{"compound": "MoNi3", "space_group": "P6_3/mmc", "method": "DFT (LDA)", "remark": "doubtful: it includes the strain energy of another functional's geometry", "ΔE relative to Pmmn [meV/atom]": 63.53}
{"compound": "Au2InSn", "space_group": "R-3m", "method": "optB88-vdW", "remark": "doubtful: it includes the strain energy of another functional's geometry", "ΔE relative to Pmmn [meV/atom]": 48.06}